Computed values

Rh(cyclo[CH2CH2CHCHCH2CHCHCH]) adsorbed on Rh(111) precovered with 4.0 N per nm², supercell area of 1.01 nm²; rev-vdW-DF2; shortest rhodium-rhodium bond from adsorbate to surface 2.73 Å; d_max(Rh-C) within the adsorbate 2.33 Å; d_max(C-C) within the adsorbate 1.53 Å